With r²SCAN+rVV10, we obtain for Mo(NtBu)2(NMe2)2 adsorbed on TiN(111), with a full layer of NH in the places of the next N (adsorbed without dissociation, 0.68/nm²) (remark: an idealized termination) a shortest adsorbate-surface H···H contact (non-bonded) of 2.04 angstrom.